Relaxed structures from a DFT study of interstitial H at the 90° Shockley partial in Si (Fd-3m)

They can include metastable forms and reference structures, such as a clean host or a free molecule. Learned potentials proposed many of the starting structures, and made any amorphous part.

The defect in the dipole's cell (HSi576, net moment 1 μB), relaxed in r2SCAN:
577
Lattice="18.8433 -18.9121 -0.0004 21.0148 18.9121 -0.0003 0 0 15.3992" pbc="T T T"
Si 16.459 -12.988 0.038
Si 23.086 -12.988 0.04
Si 18.673 -12.201 0.033
Si 25.258 -12.151 0.034
Si 11.93 -9.851 0.023
Si 7.475 -6.657 0.045
Si 9.705 -5.789 0.041
Si 30.733 3.367 0.038
Si 30.723 5.787 0.027
Si 32.952 6.662 0.036
Si 28.494 9.856 0.026
Si 15.173 12.168 0.025
Si 21.755 12.212 0.03
Si 17.346 13.001 0.031
Si 23.97 12.999 0.04
Si 21.01 -16.149 0.092
Si 16.559 -15.348 0.077
Si 9.695 -3.372 0.062
Si 31.839 -2.929 0.064
Si 5.069 -2.748 0.1
Si 35.363 2.757 0.086
Si 8.646 2.899 0.124
Si 4.343 3.571 0.095
Si 17.252 15.353 0.078
Si 23.874 15.359 0.082
Si 19.427 16.163 0.085
Si 31.685 -0.609 0.214
Si 37.96 -0.391 0.172
Si 2.486 0.405 0.18
Si 35.704 0.4 0.215
Si 4.742 -0.392 0.251
Si 9.09 0.62 0.526
Si 11.358 0.63 1.42
Si 28.777 -0.577 1.695
Si 15.739 -0.395 1.689
Si 24.641 0.41 1.729
Si 26.423 -3.594 1.827
Si 13.147 -3.474 1.819
Si 19.895 -3.542 1.83
Si 28.638 -2.89 1.836
Si 15.446 -2.741 1.817
Si 22.13 -2.735 1.825
Si 22.388 -0.384 1.769
Si 17.999 0.395 1.755
Si 18.281 2.744 1.815
Si 24.96 2.752 1.832
Si 11.775 2.912 1.78
Si 27.262 3.486 1.837
Si 13.989 3.598 1.8
Si 20.517 3.551 1.83
Si 14.052 5.937 1.839
Si 15.291 -9.842 1.922
Si 21.944 -9.846 1.915
Si 28.52 -9.794 1.864
Si 17.523 -9.057 1.912
Si 10.813 -9.029 1.95
Si 24.139 -9.039 1.907
Si 30.734 -6.78 1.859
Si 17.556 -6.693 1.872
Si 24.156 -6.697 1.871
Si 13.083 -5.855 1.874
Si 19.788 -5.901 1.867
Si 26.36 -5.93 1.853
Si 20.629 5.91 1.865
Si 27.334 5.864 1.882
Si 29.597 6.619 1.945
Si 16.258 6.703 1.862
Si 22.862 6.701 1.876
Si 9.685 6.802 1.857
Si 16.282 9.047 1.901
Si 29.61 9.027 1.949
Si 22.898 9.064 1.913
Si 11.902 9.814 1.861
Si 25.129 9.848 1.925
Si 18.478 9.854 1.91
Si 17.697 -16.142 2.01
Si 19.893 -15.349 2.009
Si 13.086 -13.025 1.968
Si 19.787 -12.994 1.964
Si 15.314 -12.214 1.957
Si 21.983 -12.199 1.958
Si 10.826 -6.623 1.953
Si 32.915 -5.983 1.955
Si 6.319 -5.887 1.975
Si 32.866 -3.653 2.019
Si 6.247 -3.514 2.012
Si 34.99 -2.756 2.01
Si 8.467 -2.649 2.023
Si 31.936 2.655 2.001
Si 5.439 2.769 2.03
Si 34.168 3.512 1.997
Si 7.567 3.663 2.036
Si 7.508 5.995 1.964
Si 18.443 12.208 1.951
Si 25.107 12.219 1.96
Si 20.641 13.003 1.96
Si 20.538 15.359 2.003
Si 22.735 16.152 2.014
Si 1.417 -0.399 2.098
Si 34.567 -0.414 2.139
Si 39.025 0.411 2.09
Si 5.808 0.422 2.201
Si 32.232 0.303 2.285
Si 8.087 -0.311 2.385
Si 12.373 -0.304 3.414
Si 14.665 0.406 3.589
Si 27.84 0.356 3.597
Si 16.547 -3.54 3.749
Si 25.401 -2.75 3.744
Si 12.024 -2.646 3.736
Si 19.068 -0.4 3.69
Si 25.611 -0.396 3.682
Si 21.318 0.41 3.702
Si 14.995 2.75 3.717
Si 17.217 3.539 3.743
Si 10.773 3.761 3.731
Si 18.634 -9.845 3.842
Si 25.223 -9.826 3.836
Si 14.165 -9.052 3.842
Si 20.849 -9.052 3.835
Si 27.419 -9.052 3.793
Si 14.195 -6.67 3.803
Si 20.876 -6.694 3.798
Si 27.418 -6.734 3.779
Si 29.639 -6.064 3.779
Si 16.449 -5.904 3.792
Si 23.088 -5.892 3.792
Si 29.644 -3.763 3.764
Si 23.184 -3.538 3.758
Si 18.808 -2.752 3.751
Si 28.354 2.674 3.776
Si 21.6 2.76 3.754
Si 23.86 3.551 3.761
Si 17.323 5.896 3.782
Si 23.967 5.913 3.798
Si 10.779 6.066 3.77
Si 12.998 6.744 3.768
Si 19.537 6.7 3.794
Si 26.222 6.679 3.811
Si 13 9.064 3.788
Si 19.571 9.058 3.831
Si 26.254 9.058 3.846
Si 15.198 9.835 3.829
Si 21.786 9.851 3.842
Si 21.009 -16.152 3.941
Si 16.549 -15.352 3.925
Si 16.452 -12.993 3.887
Si 23.083 -12.992 3.889
Si 18.668 -12.205 3.882
Si 25.254 -12.159 3.883
Si 11.926 -9.855 3.874
Si 7.477 -6.659 3.893
Si 9.706 -5.789 3.889
Si 9.697 -3.373 3.911
Si 31.765 -2.884 3.949
Si 5.07 -2.748 3.949
Si 35.35 2.754 3.933
Si 30.708 3.366 3.904
Si 4.341 3.568 3.944
Si 30.708 5.786 3.886
Si 32.942 6.655 3.888
Si 28.495 9.853 3.874
Si 15.169 12.169 3.874
Si 21.755 12.211 3.88
Si 17.341 13.004 3.878
Si 23.971 12.999 3.89
Si 17.244 15.357 3.928
Si 23.874 15.358 3.931
Si 19.42 16.162 3.933
Si 37.926 -0.395 4.003
Si 2.485 0.403 4.029
Si 35.655 0.394 4.045
Si 8.648 2.899 3.973
Si 4.743 -0.392 4.101
Si 31.259 -0.612 4.305
Si 9.094 0.621 4.374
Si 29.019 -0.62 5.317
Si 11.361 0.631 5.269
Si 15.737 -0.395 5.541
Si 22.356 -0.385 5.643
Si 17.997 0.395 5.61
Si 24.591 0.417 5.619
Si 11.775 2.913 5.63
Si 13.989 3.599 5.649
Si 28.52 -9.797 5.715
Si 30.737 -6.79 5.713
Si 17.554 -6.694 5.723
Si 24.158 -6.697 5.72
Si 13.083 -5.855 5.724
Si 19.785 -5.903 5.718
Si 26.363 -5.93 5.7
Si 26.418 -3.593 5.672
Si 13.147 -3.474 5.67
Si 19.889 -3.544 5.683
Si 28.63 -2.907 5.655
Si 15.446 -2.741 5.668
Si 22.122 -2.738 5.681
Si 18.28 2.743 5.666
Si 24.949 2.758 5.689
Si 27.25 3.503 5.703
Si 20.516 3.551 5.682
Si 14.052 5.938 5.689
Si 20.628 5.91 5.716
Si 27.327 5.877 5.741
Si 16.258 6.704 5.711
Si 22.861 6.702 5.728
Si 9.686 6.799 5.708
Si 16.281 9.048 5.749
Si 11.904 9.807 5.715
Si 13.088 -13.021 5.818
Si 19.785 -12.995 5.812
Si 15.315 -12.212 5.806
Si 21.982 -12.2 5.807
Si 15.291 -9.841 5.772
Si 21.944 -9.846 5.765
Si 17.523 -9.057 5.762
Si 10.813 -9.028 5.8
Si 24.139 -9.04 5.757
Si 10.826 -6.622 5.803
Si 32.914 -5.977 5.801
Si 6.321 -5.888 5.823
Si 34.174 3.519 5.848
Si 7.508 5.994 5.814
Si 29.592 6.626 5.803
Si 29.609 9.031 5.801
Si 22.898 9.064 5.763
Si 25.13 9.848 5.776
Si 18.477 9.855 5.759
Si 18.441 12.21 5.798
Si 25.109 12.218 5.809
Si 20.64 13.004 5.808
Si 17.692 -16.144 5.856
Si 19.89 -15.351 5.856
Si 32.854 -3.644 5.862
Si 6.25 -3.516 5.86
Si 34.986 -2.759 5.861
Si 8.469 -2.649 5.871
Si 1.405 -0.4 5.939
Si 39.004 0.406 5.924
Si 31.949 2.654 5.856
Si 5.441 2.769 5.878
Si 7.568 3.663 5.885
Si 20.537 15.36 5.85
Si 22.734 16.152 5.861
Si 34.602 -0.414 6.004
Si 5.816 0.423 6.045
Si 8.092 -0.311 6.232
Si 32.31 0.308 6.164
Si 12.371 -0.303 7.266
Si 28.035 0.314 7.314
Si 14.663 0.407 7.441
Si 25.737 -0.395 7.474
Si 27.422 -9.049 7.643
Si 20.881 -6.69 7.647
Si 27.423 -6.729 7.628
Si 29.642 -6.053 7.626
Si 16.449 -5.903 7.643
Si 23.095 -5.887 7.641
Si 29.647 -3.748 7.597
Si 16.546 -3.54 7.601
Si 23.195 -3.53 7.606
Si 18.805 -2.752 7.605
Si 25.416 -2.739 7.588
Si 12.024 -2.646 7.586
Si 19.059 -0.399 7.551
Si 21.304 0.413 7.57
Si 28.391 2.658 7.602
Si 14.993 2.751 7.568
Si 21.597 2.763 7.609
Si 17.216 3.538 7.593
Si 23.858 3.556 7.619
Si 10.773 3.76 7.581
Si 17.323 5.894 7.631
Si 10.779 6.065 7.621
Si 12.998 6.742 7.62
Si 19.537 6.699 7.644
Si 13.002 9.061 7.642
Si 16.456 -12.989 7.736
Si 23.084 -12.99 7.738
Si 18.671 -12.202 7.731
Si 25.256 -12.157 7.733
Si 11.929 -9.85 7.724
Si 18.637 -9.842 7.692
Si 25.225 -9.823 7.686
Si 14.167 -9.049 7.693
Si 20.852 -9.049 7.685
Si 7.476 -6.656 7.744
Si 14.195 -6.668 7.654
Si 9.706 -5.788 7.74
Si 30.717 5.794 7.737
Si 23.965 5.917 7.653
Si 26.219 6.685 7.668
Si 32.948 6.663 7.739
Si 19.572 9.057 7.678
Si 26.253 9.063 7.7
Si 15.198 9.837 7.677
Si 21.787 9.851 7.691
Si 28.494 9.857 7.726
Si 15.169 12.171 7.72
Si 21.758 12.21 7.726
Si 17.343 13.002 7.728
Si 23.973 12.998 7.738
Si 21.011 -16.151 7.787
Si 16.556 -15.349 7.773
Si 9.696 -3.372 7.761
Si 31.776 -2.886 7.804
Si 5.073 -2.749 7.796
Si 35.358 2.757 7.782
Si 8.647 2.899 7.823
Si 30.726 3.377 7.752
Si 4.343 3.57 7.792
Si 17.246 15.355 7.776
Si 23.878 15.357 7.776
Si 19.423 16.162 7.782
Si 4.749 -0.392 7.941
Si 37.944 -0.393 7.859
Si 2.497 0.405 7.861
Si 35.68 0.399 7.904
Si 31.331 -0.606 8.187
Si 9.09 0.62 8.226
Si 11.357 0.63 9.12
Si 29.075 -0.613 9.156
Si 15.733 -0.395 9.395
Si 24.678 0.406 9.427
Si 26.371 -5.92 9.549
Si 26.435 -3.581 9.516
Si 13.146 -3.473 9.52
Si 19.898 -3.54 9.532
Si 28.652 -2.895 9.499
Si 15.445 -2.741 9.519
Si 22.134 -2.733 9.528
Si 22.411 -0.384 9.472
Si 17.991 0.397 9.466
Si 18.278 2.745 9.518
Si 24.971 2.752 9.531
Si 11.774 2.912 9.481
Si 27.274 3.484 9.538
Si 13.987 3.599 9.501
Si 20.514 3.553 9.535
Si 14.051 5.938 9.542
Si 15.295 -9.837 9.621
Si 21.949 -9.841 9.614
Si 28.52 -9.794 9.565
Si 17.527 -9.053 9.612
Si 24.144 -9.034 9.606
Si 30.738 -6.782 9.562
Si 17.558 -6.69 9.573
Si 24.166 -6.69 9.569
Si 13.083 -5.854 9.574
Si 19.791 -5.899 9.568
Si 20.627 5.912 9.568
Si 27.338 5.865 9.583
Si 16.258 6.701 9.559
Si 22.859 6.704 9.581
Si 9.686 6.801 9.558
Si 16.284 9.043 9.594
Si 22.897 9.066 9.615
Si 11.904 9.813 9.565
Si 18.48 9.851 9.607
Si 25.128 9.851 9.628
Si 18.449 12.203 9.642
Si 17.705 -16.138 9.702
Si 19.9 -15.344 9.704
Si 13.094 -13.015 9.667
Si 19.791 -12.989 9.661
Si 15.321 -12.207 9.656
Si 21.988 -12.195 9.657
Si 10.814 -9.025 9.65
Si 10.826 -6.621 9.653
Si 32.92 -5.981 9.651
Si 6.319 -5.886 9.674
Si 32.865 -3.648 9.713
Si 6.247 -3.513 9.711
Si 34.997 -2.76 9.711
Si 8.467 -2.648 9.722
Si 31.966 2.656 9.706
Si 5.439 2.77 9.729
Si 34.187 3.525 9.697
Si 7.567 3.663 9.735
Si 7.508 5.995 9.664
Si 29.597 6.629 9.651
Si 29.61 9.033 9.651
Si 25.107 12.221 9.661
Si 20.646 13 9.655
Si 20.548 15.355 9.693
Si 22.743 16.152 9.706
Si 1.44 -0.398 9.777
Si 39.062 0.418 9.751
Si 34.636 -0.411 9.862
Si 5.806 0.422 9.897
Si 32.348 0.315 10.047
Si 8.085 -0.31 10.084
Si 12.367 -0.304 11.116
Si 28.073 0.314 11.169
Si 25.769 -0.392 11.326
Si 14.658 0.407 11.292
Si 16.55 -3.538 11.449
Si 25.431 -2.734 11.436
Si 12.022 -2.646 11.436
Si 19.08 -0.399 11.391
Si 21.338 0.409 11.402
Si 14.992 2.75 11.418
Si 17.214 3.541 11.444
Si 10.772 3.761 11.431
Si 18.643 -9.836 11.542
Si 25.227 -9.82 11.536
Si 14.17 -9.046 11.542
Si 20.857 -9.044 11.535
Si 27.424 -9.042 11.493
Si 14.197 -6.666 11.503
Si 20.887 -6.686 11.497
Si 27.428 -6.721 11.478
Si 29.647 -6.041 11.478
Si 16.452 -5.9 11.492
Si 23.102 -5.881 11.49
Si 29.657 -3.735 11.45
Si 23.207 -3.525 11.455
Si 18.811 -2.75 11.452
Si 28.407 2.659 11.452
Si 21.606 2.76 11.454
Si 23.869 3.547 11.461
Si 17.321 5.898 11.482
Si 23.97 5.911 11.499
Si 10.778 6.066 11.471
Si 12.996 6.747 11.472
Si 19.536 6.701 11.495
Si 26.225 6.676 11.512
Si 13 9.069 11.494
Si 19.571 9.059 11.531
Si 26.255 9.057 11.547
Si 15.203 9.826 11.523
Si 21.785 9.853 11.543
Si 21.01 -16.15 11.64
Si 16.572 -15.338 11.622
Si 16.466 -12.98 11.585
Si 23.085 -12.989 11.589
Si 18.68 -12.195 11.581
Si 25.257 -12.154 11.583
Si 11.932 -9.847 11.573
Si 7.475 -6.656 11.594
Si 9.705 -5.788 11.59
Si 9.694 -3.372 11.612
Si 5.07 -2.747 11.649
Si 35.381 2.768 11.626
Si 30.742 3.384 11.598
Si 4.342 3.57 11.643
Si 30.724 5.799 11.585
Si 32.955 6.668 11.588
Si 28.494 9.857 11.575
Si 15.182 12.155 11.56
Si 21.756 12.213 11.579
Si 17.354 12.992 11.572
Si 23.97 13.001 11.59
Si 17.269 15.342 11.613
Si 23.874 15.36 11.63
Si 19.441 16.158 11.622
Si 31.793 -2.885 11.652
Si 38.023 -0.39 11.676
Si 2.485 0.405 11.725
Si 35.804 0.424 11.692
Si 8.646 2.9 11.673
Si 4.742 -0.391 11.799
Si 31.367 -0.603 12.054
Si 9.087 0.621 12.076
Si 29.093 -0.589 13.046
Si 11.355 0.63 12.97
Si 15.738 -0.395 13.239
Si 22.42 -0.384 13.321
Si 17.999 0.396 13.305
Si 24.69 0.403 13.278
Si 11.773 2.912 13.33
Si 13.987 3.598 13.35
Si 28.521 -9.791 13.415
Si 30.738 -6.766 13.419
Si 17.561 -6.687 13.422
Si 24.169 -6.685 13.42
Si 13.084 -5.854 13.423
Si 19.794 -5.897 13.417
Si 26.376 -5.911 13.4
Si 26.444 -3.571 13.37
Si 13.146 -3.473 13.369
Si 19.902 -3.538 13.38
Si 28.661 -2.874 13.353
Si 15.446 -2.741 13.367
Si 22.139 -2.733 13.376
Si 18.281 2.745 13.365
Si 24.975 2.75 13.38
Si 27.277 3.48 13.385
Si 20.517 3.551 13.38
Si 14.051 5.937 13.39
Si 20.629 5.91 13.415
Si 27.339 5.861 13.431
Si 16.257 6.704 13.412
Si 22.862 6.701 13.426
Si 9.687 6.804 13.408
Si 16.282 9.048 13.449
Si 11.902 9.825 13.418
Si 13.108 -13.002 13.516
Si 19.79 -12.99 13.513
Si 15.331 -12.199 13.505
Si 21.987 -12.194 13.508
Si 15.3 -9.831 13.471
Si 21.95 -9.839 13.465
Si 10.814 -9.026 13.5
Si 17.53 -9.049 13.462
Si 24.146 -9.03 13.457
Si 10.826 -6.621 13.503
Si 32.936 -6.004 13.488
Si 6.319 -5.887 13.524
Si 32.9 -3.683 13.534
Si 35.025 -2.773 13.541
Si 32 2.674 13.542
Si 34.209 3.544 13.545
Si 7.509 5.996 13.514
Si 29.597 6.628 13.498
Si 29.61 9.033 13.5
Si 22.898 9.064 13.463
Si 25.129 9.848 13.475
Si 18.478 9.854 13.46
Si 18.445 12.207 13.499
Si 25.107 12.219 13.51
Si 20.642 13.004 13.509
Si 17.7 -16.14 13.558
Si 19.896 -15.347 13.558
Si 6.246 -3.514 13.562
Si 8.466 -2.648 13.572
Si 1.419 -0.397 13.647
Si 34.812 -0.408 13.62
Si 39.027 0.411 13.633
Si 5.439 2.771 13.58
Si 7.567 3.664 13.586
Si 20.541 15.36 13.551
Si 22.737 16.154 13.563
Si 5.807 0.423 13.75
Si 32.62 0.37 13.724
Si 8.085 -0.311 13.935
Si 12.37 -0.304 14.964
Si 28.052 0.318 15.065
Si 14.663 0.407 15.138
Si 19.074 -0.399 15.236
Si 25.752 -0.393 15.201
H 30.284 -0.308 15.206
Si 21.327 0.41 15.242
Si 27.427 -9.036 15.342
Si 20.884 -6.688 15.346
Si 27.432 -6.712 15.329
Si 29.646 -6.004 15.334
Si 16.451 -5.902 15.342
Si 23.098 -5.884 15.34
Si 29.664 -3.685 15.312
Si 16.549 -3.539 15.298
Si 23.205 -3.527 15.306
Si 18.81 -2.75 15.299
Si 25.429 -2.737 15.292
Si 12.023 -2.646 15.286
Si 28.396 2.662 15.31
Si 14.994 2.75 15.266
Si 21.604 2.76 15.301
Si 17.217 3.54 15.292
Si 23.866 3.548 15.307
Si 10.772 3.76 15.281
Si 17.323 5.896 15.332
Si 23.969 5.911 15.347
Si 10.779 6.066 15.32
Si 12.997 6.744 15.319
Si 19.537 6.7 15.344
Si 13.001 9.064 15.339
Si 18.639 -9.84 15.392
Si 25.23 -9.816 15.386
Si 14.169 -9.049 15.392
Si 20.853 -9.047 15.385
Si 14.197 -6.668 15.353
Si 26.224 6.676 15.359
Si 19.571 9.058 15.381
Si 26.254 9.057 15.396
Si 15.2 9.835 15.38
Si 21.786 9.852 15.392
